{"formula": "amorphous In-Ga-Zn-O (In:Ga:Zn = 1:3:2)", "case": "Ga atom (neighbours O at 1.83, 1.86, 1.98 and 2.01 Å; nearest metal Ga at 2.77 Å; 1.79 Å from the defect) at an O vacancy (charge +1; the missing O was bonded to 1 In and 2 Ga; nearest metals Ga at 1.8 Å, Ga at 1.8 Å, In at 2.5 Å, Ga at 3.0 Å and Zn at 3.2 Å)", "xc": "r2SCAN meta-GGA", "remark": "a learned potential made the glass; this form is never the stable one in HSE06", "net s spin on the atom (in its PAW sphere) [electrons]": 0.035, "net p spin on the atom (in its PAW sphere) [electrons]": 0.064, "net d spin on the atom (in its PAW sphere) [electrons]": 0.019}
{"formula": "amorphous In-Ga-Zn-O (In:Ga:Zn = 5:1:3)", "case": "O atom (neighbours Zn at 1.89 Å (which has 4 O), In at 2.05 Å (5 O), In at 2.13 Å (5 O); 2.7 Å from the defect) at an O vacancy (charge +1; the missing O was bonded to 3 In and 1 Zn; nearest metals Zn at 1.8 Å, In at 2.2 Å, In at 2.3 Å, In at 2.5 Å and In at 3.6 Å)", "xc": "r2SCAN meta-GGA", "remark": "a learned potential made the glass; it may ionize in a larger cell; this form is never the stable one in HSE06", "net s spin on the atom (in its PAW sphere) [electrons]": 0.004, "net p spin on the atom (in its PAW sphere) [electrons]": 0.025}
{"formula": "amorphous In-Ga-Zn-O (In:Ga:Zn = 4:1:1)", "case": "O atom (neighbours In at 2.10 Å (which has 4 O), Zn at 2.13 Å (5 O), In at 2.27 Å (6 O), In at 2.29 Å (4 O); 3.31 Å from the defect) at an O vacancy holding one H (charge 0; as H on metal; the missing O was bonded to 2 In, 1 Ga and 1 Zn; nearest metals Zn at 1.9 Å, In at 1.9 Å, Zn at 2.7 Å, In at 2.7 Å and In at 3.5 Å)", "xc": "HSE06 on r2SCAN geometries", "remark": "a learned potential made the glass; it may ionize in a larger cell; this form is never the stable one in HSE06", "net s spin on the atom (in its PAW sphere) [electrons]": 0.008, "net p spin on the atom (in its PAW sphere) [electrons]": 0.049}
{"formula": "amorphous In-Ga-Zn-O (In:Ga:Zn = 2:1:3)", "case": "O atom (neighbours Ga at 1.97 Å (which has 4 O), Zn at 1.98 Å (3 O), Zn at 1.98 Å (4 O), Zn at 2.06 Å (4 O); 2.48 Å from the defect) at an O vacancy (charge +1; the missing O was bonded to 2 In, 1 Ga and 1 Zn; nearest metals In at 1.9 Å, Zn at 2.2 Å, Ga at 2.3 Å, In at 2.8 Å and Zn at 3.7 Å)", "xc": "r2SCAN meta-GGA", "remark": "a learned potential made the glass; this form is never the stable one in HSE06", "net s spin on the atom (in its PAW sphere) [electrons]": 0.005, "net p spin on the atom (in its PAW sphere) [electrons]": 0.043}
{"formula": "amorphous-phase InGaZnO4", "case": "Zn atom (neighbours O at 1.81, 1.82 and 2.05 Å; nearest metal Ga at 2.94 Å; 2.38 Å from the defect) at an O vacancy (charge +1; the missing O was bonded to 2 Ga and 1 Zn; nearest metals Ga at 1.8 Å, Ga at 1.8 Å, Zn at 2.4 Å, Ga at 3.9 Å and In at 3.9 Å)", "xc": "LAK on r2SCAN geometries", "remark": "a learned potential made the glass; this form is never the stable one in HSE06", "net s spin on the atom (in its PAW sphere) [electrons]": -0.003, "net p spin on the atom (in its PAW sphere) [electrons]": 0.003, "net d spin on the atom (in its PAW sphere) [electrons]": 0.009}
{"formula": "amorphous Ga-Zn oxide (Ga:Zn = 1:2)", "case": "H atom (neighbours Zn at 1.61 Å (which has 3 O), Zn at 1.75 Å (4 O); nearest O at 2.53 and 2.53 Å) at an O vacancy holding one H (charge 0; as H on metal; the missing O was bonded to 1 Ga and 2 Zn; nearest metals Zn at 1.4 Å, Zn at 2.0 Å, Ga at 2.6 Å, Ga at 3.2 Å and Zn at 3.5 Å)", "xc": "r2SCAN meta-GGA", "remark": "a learned potential made the glass; this form is never the stable one in HSE06", "net s spin on the atom (in its PAW sphere) [electrons]": 0.003}
{"formula": "amorphous gallium-zinc oxide (5:1 Ga:Zn)", "case": "O atom (neighbours Ga at 1.84 Å (which has 5 O), Ga at 1.85 Å (3 O), Zn at 2.04 Å (5 O); 3.39 Å from the defect) at an O vacancy holding two H (charge +1; as H2; the missing O was bonded to 3 Ga; nearest metals Ga at 1.7 Å, Ga at 2.6 Å, Ga at 2.8 Å, Ga at 2.9 Å and Ga at 3.4 Å)", "xc": "LAK on r2SCAN geometries", "remark": "a learned potential made the glass; this form is never the stable one in HSE06", "net s spin on the atom (in its PAW sphere) [electrons]": 0.007, "net p spin on the atom (in its PAW sphere) [electrons]": 0.070}
{"formula": "amorphous In-Zn oxide (In:Zn = 1:2)", "case": "Zn atom (neighbours O at 1.87, 1.99 and 2.04 Å; nearest metal In at 2.66 Å; 3.06 Å from the defect) at an O vacancy holding one H (charge 0; as H on metal; the missing O was bonded to 3 Zn; nearest metals Zn at 1.6 Å, Zn at 1.7 Å, Zn at 2.8 Å, Zn at 3.1 Å and In at 3.2 Å)", "xc": "LAK on r2SCAN geometries", "remark": "a learned potential made the glass; this form is never the stable one in HSE06", "net s spin on the atom (in its PAW sphere) [electrons]": 0.075, "net p spin on the atom (in its PAW sphere) [electrons]": 0.075, "net d spin on the atom (in its PAW sphere) [electrons]": -0.001}
{"formula": "amorphous indium-gallium oxide (1:1 In:Ga)", "case": "In atom (neighbours O at 2.04, 2.07 and 2.20 Å; nearest metal Ga at 3.03 Å; 1.58 Å from the defect) with the most spin in its sphere at an O vacancy holding one H (charge 0; as H on metal; the missing O was bonded to 1 In and 2 Ga; nearest metals In at 1.6 Å, Ga at 2.0 Å, Ga at 2.7 Å, Ga at 3.5 Å and In at 3.7 Å)", "xc": "HSE06 on r2SCAN geometries", "remark": "a learned potential made the glass; this form is never the stable one in HSE06", "net s spin on the atom (in its PAW sphere) [electrons]": 0.179, "net p spin on the atom (in its PAW sphere) [electrons]": 0.113, "net d spin on the atom (in its PAW sphere) [electrons]": -0.001}
{"formula": "amorphous In-Ga-Zn-O (In:Ga:Zn = 4:2:3)", "case": "O atom (neighbours In at 2.07 Å (which has 4 O), In at 2.08 Å (5 O), In at 2.10 Å (6 O); 3.32 Å from the defect) at an O vacancy (charge +1; the missing O was bonded to 3 In; nearest metals In at 2.1 Å, In at 2.1 Å, In at 2.5 Å, Zn at 2.9 Å and In at 3.3 Å)", "xc": "r2SCAN meta-GGA", "remark": "a learned potential made the glass; it may ionize in a larger cell; this form is never the stable one in HSE06", "net s spin on the atom (in its PAW sphere) [electrons]": 0.007, "net p spin on the atom (in its PAW sphere) [electrons]": 0.050}
{"formula": "amorphous gallium-zinc oxide (1:5 Ga:Zn)", "case": "Zn atom (neighbours O at 1.96, 1.97, 1.99 and 2.07 Å; H at 1.73 Å; nearest metal Zn at 2.93 Å; 1.73 Å from the defect) at interstitial H (charge 0; as H on metal; nearest metals Zn at 1.7 Å, Zn at 1.8 Å, Zn at 2.4 Å, Zn at 2.7 Å and Zn at 3.4 Å)", "xc": "LAK on r2SCAN geometries", "remark": "a learned potential made the glass; the structure isn't a minimum in HSE06; this form is never the stable one in HSE06", "net s spin on the atom (in its PAW sphere) [electrons]": -0.014, "net p spin on the atom (in its PAW sphere) [electrons]": -0.005, "net d spin on the atom (in its PAW sphere) [electrons]": 0.101}
{"formula": "amorphous In-Ga-Zn oxide (In:Ga:Zn = 1:1:4)", "case": "In atom (neighbours O at 2.08, 2.09, 2.13, 2.15 and 2.15 Å; nearest metal Zn at 2.88 Å; 4.83 Å from the defect) at an O vacancy (charge +1; the missing O was bonded to 1 In and 2 Zn; nearest metals Zn at 1.6 Å, Zn at 1.7 Å, Zn at 2.7 Å, In at 3.0 Å and In at 3.1 Å)", "xc": "HSE06 on r2SCAN geometries", "remark": "a learned potential made the glass; it may ionize in a larger cell; this form is never the stable one in HSE06", "net s spin on the atom (in its PAW sphere) [electrons]": 0.002, "net p spin on the atom (in its PAW sphere) [electrons]": 0.001, "net d spin on the atom (in its PAW sphere) [electrons]": 0.000}